Simulation summary

Q: What does ωB97M-V/SMD//B3LYP-D4 with no outer waters and a literature proton hydration energy give for the aqueous half-reaction [Cr(OH)(H2O)5]²⁺ + e⁻ ⇌ [Cr(OH)(H2O)4]⁺ + H2O (remark: this method missed its lab check; the method's mean absolute error on like measurements is 0.49 V)?
A: The E⁰ vs. standard hydrogen electrode is -0.09 V.

Task: estimate the scalar-relativistic r²SCAN result for an isolated pair of neutral Se and Lu atoms (lowest electronic state found, classical scattering by the repulsive part of the potential, by centre-of-mass energy) (remark: not checked against measurements).
Answer: transport cross section at 100 eV 4.74 Å², transport cross section at 300 eV 3.02 Å², transport cross section at 1000 eV 1.70 Å² and transport cross section at 3000 eV 0.950 Å²

Task: estimate the optB88-vdW//r²SCAN+rVV10 result for the reaction Ru(chd)(CO)3 → C9H7O3Ru* + H* (by C-H scission, with the H going to the surface's N; Ru(chd)(CO)3 = tricarbonyl(1,3-cyclohexadiene)ruthenium) on bare TiN(100) surface (1.16 nm² surface unit cell) (remark: not checked against measurements).
Answer: ΔE, separated reactants → adsorbed products -0.20 eV

Task: estimate the PBEsol ΔSCF on HSE06 geometries result for an added S atom (bonded to 2 Si at 2.12 Å with an angle of 102°; 4.8 Å into the amorphous Si4O5N2 from the interface) at an N dangling bond (backed by two Si) with S in place of the N (charge 0; 4.8 Å into the amorphous Si4O5N2 from the interface) in a stack of Si4O5N2 on Si(001) (remark: atoms' shifts narrowly missed their lab check; one small model of the interface).
Answer: S 2p3/2 peak position in binding energy (zero at the Si VBM, one-point experimental calibration) 162.70 eV

Task: estimate the HSE06 on r²SCAN geometries result for an In atom (bonded to 5 O; 3.92 Å from the defect) at an O vacancy holding one H (charge +1; as H on metal; the missing O was bonded to 3 In; nearest metals In at 2.1 Å, In at 2.1 Å, In at 2.6 Å, In at 3.3 Å and Zn at 3.5 Å) in amorphous In-Ga-Zn oxide (In:Ga:Zn = 2:1:2) (remark: such values missed their lab check, which had only other elements; a learned potential made the glass).
Answer: C_Q (e²qQ/h) of ¹¹⁵In -281 MHz

Task: estimate the PBEsol with a finer k-mesh on r²SCAN+rVV10 geometries result for a wurtzite-type Al0.67Sc0.33N(0001) capacitor with Ti-terminated TiN(111) electrodes at zero bias (8 cation planes thick, ordered alloy with zigzag chains of the rarer cation, rock-salt TiN strained to fit the film, single domain, with 1/3 N added for each outermost cation at its top interface, polarized away from the top interface) (remark: not checked against measurements; the electrode is strained by up to 5.6%; an interface reacted; includes any change in the interface's reconstruction).
Answer: ΔE vs. the stoichiometric interface (ref. N2, 0 K, uncorrected) -1.06 eV per N added

Task: estimate the HSE06 ΔSCF on r²SCAN+rVV10 geometries result for a surface O atom (bonded to 4 Zn; 1.7 Å below the surface's top heavy atom; one of 6 alike) of fluorinated wurtzite ZnO(0001), with 5.6 bridging F per nm² (remark: its lab check passed, but had no case like this; the slab has an unscreened polarization field).
Answer: binding energy Eb of the oxygen 1s level with respect to the vacuum level on a scale anchored to one measured peak 535.91 eV

Task: estimate the r²SCAN + T-matrix and Boltzmann transport result for the Al_Ga defect in zinc-blende GaSb (#216) (charge state q = 0) (remark: this method missed its lab check).
Answer: defect concentration at which κ_latt(300 K) is 10% below its defect-free value 9.6e+19 cm^-3

Task: estimate the HSE06 (relaxed in HSE06) result for nitrogen substituting for oxygen in amorphous indium gallium oxide with In:Ga = 1:2 (on a threefold O site with Ga (1.81, 1.86 Å) and In (2.06 Å) neighbors in the defect-free host, Fermi energy at the conduction band edge, with respect to ½N2 and ½O2) (remark: a learned potential made the glass; not checked against measurements, and a related check on crystals missed; one site in one model).
Answer: formation energy in charge state +1 5.91 eV, formation energy in charge state 0 4.68 eV and formation energy in charge state -1 3.95 eV

Q: What does hybrid DFT (HSE06) give for Ca-Ta co-doped wurtzite AlN with 33.3% Ca and 16.7% Ta on the cation sites (fully relaxed Al24Ca16Ta8N48 supercell, one special quasi-random structure) (remark: the same calculation in r2SCAN+rVV10 missed its lab check)?
A: The ordinary component of the high-frequency dielectric tensor, E ⊥ c is 4.96 and the high-frequency dielectric constant parallel to the c axis is 5.16.

Task: estimate the ωB97M-V without VV10//ωB97X-D3(BJ) result for gaseous RuI2(CO)4 (name: tetracarbonyldiiodoruthenium).
Answer: total dipole moment 4.69 D

Q: What does DFT (r2SCAN) give for the Ni_Al defect in tetragonal Al3 Zr1 (#139) (Al site (4c) in the ZrAl3-type structure)?
A: The ΔV_rel, 200-site supercell is -4.6 Å3, the separation between the defect atom and its nearest Al neighbour is 2.69 angstrom and the Q_Bader(Ni), defect atom is -1.21 e.

Task: estimate the unimolecular rate theory on r²SCAN-D4//PBE0-D3(BJ) result for gaseous CH3CCC(CH3)O (N2 bath gas at 100 Pa, reactant at 10 Pa) (remark: the same calculation in ωB97M-V missed its lab check on main-group rates; faster routes may be missing).
Answer: upper-limit log10 k_tot (k_tot in s⁻¹), single-step unimolecular dissociation, all channels, 100 °C -24.0, upper-limit log10 k_tot (k_tot in s⁻¹), single-step unimolecular dissociation, all channels, 200 °C -15.0, upper-limit log10 k_tot (k_tot in s⁻¹), single-step unimolecular dissociation, all channels, 300 °C -9.1, upper-limit log10 k_tot (k_tot in s⁻¹), single-step unimolecular dissociation, all channels, 400 °C -5.0 and temperature at which the upper bound on the total single-step unimolecular decomposition rate constant reaches 0.01 s⁻¹ 500 °C

Task: estimate the PBEsol on rescaled r²SCAN geometries result for a freestanding [110]-oriented nanowire, 0.63 nm in diameter, of cubic Rh (#225) (6-atom repeat unit, axial transport at 300 K) (remark: not checked against measurements; functionals differ widely on its moments).
Answer: ballistic conductance at -0.2 eV relative to the Fermi level 8.00 G₀, ballistic conductance at -0.1 eV relative to the Fermi level 8.01 G₀, ballistic conductance at +0.1 eV relative to the Fermi level 6.06 G₀ and ballistic conductance at +0.2 eV relative to the Fermi level 5.85 G₀

Q: What does DFT (PBEsol) give for Ca-Si co-doped wurtzite AlN with 16.7% Ca and 16.7% Si on the cation sites ((0001) film, equibiaxial strain +1%, one SQS realization (Al32Ca8Si8N48), single polarization domain) (remark: not checked against measurements)?
A: The piezoelectric tensor element e33 is 1.40 C/m², the piezoelectric tensor element e31 is -0.52 C/m², the piezoelectric tensor element e15 is -0.31 C/m² and the e31,f is -1.06 C/m².

Task: estimate the detailed balance with unit sticking on optB88-vdW//rev-vdW-DF2 result for HBr on the Si/Ti-terminated C54 TiSi2(131) surface (a < b < c setting) (remark: the same calculation in rev-vdW-DF2 missed its lab check on binding energies; some starts fell apart, so it may be short-lived).
Answer: log10(kd/s⁻¹) for desorption at 200 °C 12.4, log10(kd/s⁻¹) for desorption at 300 °C 12.7 and log10(kd/s⁻¹) for desorption at 400 °C 12.9